With LDA, we obtain for O5 Sb1 V1 (Amm2, #38) (+4.5% shear deformation between [001] and [010]) (remark: doubtful) an average nearest-neighbor distance of 1.801 Å and a minimum first-shell coordination distance d_min of Sb of 1.856 Å.

Calculations on In1 Ni2 Sb1 (Immm, #71) (at a pressure of 6 GPa) with PET-OMat-S (machine-learned potential) (remark: without LO-TO splitting) yield a highest Γ-point phonon frequency of 160 cm^-1.

Calculations on O6 Sr2 Ti1 Zr1 (Amm2, #38) with rigid-ion Morse (force field) (remark: doubtful; without LO-TO splitting) yield a highest Γ-point phonon frequency of 963 cm^-1.

Calculations on low quartz (silicon dioxide) (-3% equibiaxial strain in (0001), other strain components zero) with Tersoff (force field) yield a strain-induced change in total energy of 13.10 meV/atom and a mean in-plane stress (negative in compression) of -5.393 GPa.

With r2SCAN, we obtain for KCrS2 (R-3m) (-2.4% biaxial strain in the (0001) plane) a lattice strain Δd/d0 of the (0001) planes of 1.496 %.

With PBE, we obtain for Al2 Co1 Ru1 (P4/mmm, #123) a lowest zone-center optical phonon frequency (negative if imaginary) of 174.4 cm^-1.

Calculations on ordered Mg0.4Zn0.6O (Cm, #8) (+1.5% shear deformation between [010] and [001]) with MACE-MPA-0 (machine-learned potential) yield a strain-induced change in total energy of 0.335 meV/atom and a τ of 0.581 GPa.

Calculations on B2 Fe3 Ni1 (Fmm2, #42) (+3.6% shear deformation between [100] and [010]) with PBE yield an electronic density of states near the Fermi level (within about 0.2 eV) of 0.590 states/eV per atom, a near-EF spin polarization of -13.78 % and a largest atomic spin magnetic moment of 2.159 μ_B.

Calculations on Nb2 O8 Ti1 W1 (Cm, #8) with r2SCAN yield a minimum first-shell coordination distance d_min of W of 1.764 Å and a maximum first-shell W–neighbour separation r_max of 2.301 Å.

Calculations on Pb2ZrRuO6 (P4/mmm) with PBE yield a magnetic moment of 0.17 μB/atom.

With PBE, we obtain for O9 Pb3 Ti2 Zr1 (P4mm, #99) ((100) biaxial strain, ε = +2.4%) a mean atomic volume of 14.9 A^3/atom.

Calculations on strontium sulphide (SrS) (Fm-3m, #225) (at the lattice parameters of SrSe) with r2SCAN+D3(BJ) yield an isotropic shear modulus μ (Hill approximation) of 28.30 GPa, an E_VRH of 65.85 GPa, an elastic stiffness constant C11 of 72.40 GPa, an elastic stiffness constant C12 of 12.72 GPa and an elastic stiffness constant C44 of 27.31 GPa.

With PBE, we obtain for Mo2 Si6 W1 (C222, #21) (+1.5% equibiaxial strain in (010), other strain components zero) a strain-induced change in total energy of 9.819 meV/atom and a mean in-plane stress (negative in compression) of 7.495 GPa.

Calculations on As1 Pb1 (P-6m2, #187) with PBEsol yield an electronic density of states near the Fermi level (within about 0.2 eV) of 0.593 states/eV per atom and a Fermi velocity averaged over the Fermi surface of 9.359 10⁵ m/s.

Calculations on C1 N3 Zr4 (R-3m, #166) ((0001) biaxial strain, ε = -2.4%) with PW91 yield an electronic density of states near the Fermi level (within about 0.2 eV) of 0.272 states/eV per atom.

Calculations on Al3 Cu2 Pt1 (P4/mmm, #123) with PBE yield an electronic density of states near the Fermi level (within about 0.2 eV) of 0.264 states/eV per atom.